Computed values

| Formula | Case | Functional | Remark | Result |
|---|---|---|---|---|
| aqueous-phase conversion of [Hf(OH)6]²⁻ to [Hf(C6H4O2)(OH)4]²⁻ with uptake of one C6H6O2 and release of 2 H2O | ligand, in any protonation state: catecholate | ωB97M-V/SMD//B3LYP-D4 with 12 explicit outer waters | not checked against measurements, and ωB97M-V/SMD's mean absolute error on binding constants is 1.8 log units; a structure keeps a stray imaginary mode | log Keq at 25 °C 9.1; standard Gibbs free energy of reaction at 25 °C -52.1 kJ mol⁻¹ |
| complexation of aqueous Ti(C2H4NO2)(OH)3(H2O) by C2H5NO2 to form Ti(C2H4NO2)2(OH)2 plus 2 H2O | ligand, in any protonation state: glycinate | DLPNO-CCSD(T)/CBS//B3LYP-D4 plus ωB97M-V/SMD solvation with no outer waters | not checked against measurements, and ωB97M-V/SMD's mean absolute error on binding constants is 8.1 log units | log Keq at 25 °C 5.1 |
| reaction of [CrO3(OH)]⁻ with HF in water to give [CrO3F]⁻ and H2O | - | r²SCAN-D4/SMD//B3LYP-D4 with no outer waters | not checked against measurements, and ωB97M-V/SMD's mean absolute error on binding constants is 8.1 log units | log Keq at 25 °C 5.6 |
| aqueous equilibrium [SiO(OH)3]⁻ + C6H6O3 ⇌ [Si(C6H5O3)(OH)4]⁻ | ligand, in any protonation state: maltolate | r²SCAN-D4/SMD//B3LYP-D4 with no outer waters | not checked against measurements, and ωB97M-V/SMD's mean absolute error on binding constants is 8.1 log units | log Keq at 25 °C -1.4 |
| reaction [VOF2(H2O)3]⁺ + HF ⇌ [VOF2(HF)(H2O)2]⁺ + H2O in aqueous solution | - | r²SCAN-D4/SMD//B3LYP-D4 with no outer waters | not checked against measurements, and ωB97M-V/SMD's mean absolute error on binding constants is 8.1 log units | log Keq at 25 °C -4.4 |
| complexation of aqueous TaO(OH)3(H2O)2 by C6H6O2 to form Ta(C6H4O2)(OH)3(H2O) plus 2 H2O | ligand, in any protonation state: catecholate | PBE0-D3(BJ)/SMD//B3LYP-D4 with no outer waters | not checked against measurements, and ωB97M-V/SMD's mean absolute error on binding constants is 8.1 log units | log Keq at 25 °C 9.0 |
| aqueous-phase association [Sb(OH)3] + C2H5NO2 ⇌ [Sb(C2H4NO2)(OH)2(H2O)] | ligand, in any protonation state: glycinate | DLPNO-CCSD(T)/CBS//B3LYP-D4 plus ωB97M-V/SMD solvation with no outer waters | not checked against measurements, and ωB97M-V/SMD's mean absolute error on binding constants is 8.1 log units | log Keq at 25 °C -4.7 |
| aqueous-phase ligand exchange between [BF2(OH)(H2O)] and HF yielding [BF3(H2O)] + H2O | - | r²SCAN-D4/SMD//B3LYP-D4 with no outer waters | not checked against measurements, and ωB97M-V/SMD's mean absolute error on binding constants is 8.1 log units | log Keq at 25 °C 5.8 |
| reaction of [Hf(SO4)(OH)2(H2O)3] with HSO4⁻ and H⁺ in water to give [Hf(SO4)2(H2O)4] and H2O | ligand, in any protonation state: sulfate | r²SCAN-D4/SMD//B3LYP-D4 with 12 explicit outer waters | not checked against measurements, and ωB97M-V/SMD's mean absolute error on binding constants is 1.8 log units | log Keq at 25 °C 9.2 |
| reaction of [WO(O2)2(OH)(H2O)]⁻ with H2O2 in water to give [WO(HO2)(O2)2(H2O)]⁻ and H2O | ligand, in any protonation state: peroxide | ωB97M-V/C-PCM//B3LYP-D4 with no outer waters | not checked against measurements, and ωB97M-V/SMD's mean absolute error on binding constants is 8.1 log units; a structure keeps a stray imaginary mode | log Keq at 25 °C -0.8 |
| the aqueous equilibrium [ReO3(OH)(H2O)] + HF ⇌ [ReO3F(H2O)2] | - | ωB97M-V/SMD//B3LYP-D4 with 12 explicit outer waters plus a DLPNO-CCSD(T) correction found without them | not checked against measurements, and ωB97M-V/SMD's mean absolute error on binding constants is 1.8 log units; a species may have a lower form | log Keq at 25 °C 3.9 |
| aqueous equilibrium [CrO2F3]⁻ + HF ⇌ [CrOF4(OH)]⁻ | - | ωB97M-V/SMD//B3LYP-D4 with 12 explicit outer waters plus a DLPNO-CCSD(T) correction found without them | not checked against measurements, and ωB97M-V/SMD's mean absolute error on binding constants is 1.8 log units; a large T1 diagnostic; a relaxation didn't converge; a species often fell apart among outer waters | log Keq at 25 °C -26.0 |
| aqueous-phase ligand exchange between [MoO2(OH)2(H2O)] and C4H6O6 yielding [MoO2(C4H5O6)(OH)(H2O)] + H2O | ligand, in any protonation state: L-tartrate | PBE0-D3(BJ)/SMD//B3LYP-D4 with no outer waters | not checked against measurements, and ωB97M-V/SMD's mean absolute error on binding constants is 8.1 log units | log Keq at 25 °C 1.6 |
| the aqueous equilibrium [Sn(OH)4(H2O)2] + C5H8O2 ⇌ [Sn(C5H7O2)(OH)3(H2O)] + 2 H2O | ligand, in any protonation state: acetylacetonate | PBE0-D3(BJ)/SMD//B3LYP-D4 with no outer waters | not checked against measurements, and ωB97M-V/SMD's mean absolute error on binding constants is 8.1 log units | log Keq at 25 °C 6.7 |
| aqueous-phase ligand exchange between [Ge(H2PO4)(OH)3(H2O)] and H3PO4 yielding [Ge(H2PO4)2(OH)2(H2O)] + H2O | ligand, in any protonation state: phosphate | PBE0-D3(BJ)/SMD//B3LYP-D4 with 12 explicit outer waters | not checked against measurements, and ωB97M-V/SMD's mean absolute error on binding constants is 1.8 log units; a species may have a lower form | log Keq at 25 °C 3.0 |
| aqueous equilibrium [WO3(OH)]⁻ + C2H5NO2 ⇌ [WO2(C2H4NO2)(OH)2]⁻ | ligand, in any protonation state: glycinate | r²SCAN-D4/SMD//B3LYP-D4 with 12 explicit outer waters | not checked against measurements, and ωB97M-V/SMD's mean absolute error on binding constants is 1.8 log units | log Keq at 25 °C 2.2 |